First-principles data

monoclinic HfPtS2Se2 (Pm) (uniaxial strain ε = -3% along [010]) was studied in PBE+D3(BJ), where its V/N equals 20.7 A^3/atom.

Within optB88-vdW, WSSe (P-3m1) (+1.5% uniaxial strain along [11-20], other dimensions held) is found to have an elastic strain energy of 2.899 meV per atom and an axial stress under uniaxial loading (tensile positive) of 3.013 GPa.